When trichloro(cyclopentadienyl)hafnium adsorbed on amorphous SiO2 with 4.1 OH per nm² (1.45 nm² cell) is calculated with transition-state theory on r²SCAN+rVV10 (remark: not checked against measurements; one patch of a glass that a learned potential made; the slab has a lower form), the Arrhenius parameter Ea of molecular desorption at 250 °C is 1.01 eV, the base-10 logarithm of the Arrhenius A factor for non-dissociative desorption in s⁻¹ at 250 °C is 19.0, the log10(k_des/s⁻¹) for molecular desorption at 150 °C is 6.9, the log10(k_des/s⁻¹) for molecular desorption at 250 °C is 9.2, the log10(k_des/s⁻¹) for molecular desorption at 350 °C is 10.8 and the log10(k_des/s⁻¹) for molecular desorption at 450 °C is 11.9.